Formula  Symmetry  Case  Functional  Result
NaH3PNO3  P63  Ca substituting for Na, 1 in 6  r2SCAN meta-GGA  unit-cell edge length a 5.763 angstrom; lattice parameter c 6.196 angstrom; lattice volume change on a per-atom basis 4.113 %
MgSn3  I4/mmm  -  r2SCAN meta-GGA  unit-cell edge length a 4.682 angstrom; lattice parameter c 9.302 angstrom